DFT results

gaseous PbCl3⁺, singlet, cation of: lead trichloride
functional: ωB97X-D3(BJ)
Pb-Cl distance (center to ligand): 2.296 Å
Cl-Pb-Cl angle: 120 degrees